{"formula": "bare, unpassivated (100) TiN", "case": "surface Ti atom (bonded to 5 N, and to O of the adsorbate; 0.1 Å below the adsorbate-free surface's top heavy atom; one of 3 alike) beside intact adsorbed Si(OEt)4, surface concentration Γ = 0.86 nm⁻²", "xc": "PBEsol ΔSCF on r2SCAN+rVV10 geometries", "remark": "its lab check passed, but had no case like this", "ΔEB(Ti 2p3/2) relative to the substrate line [eV]": 0.11}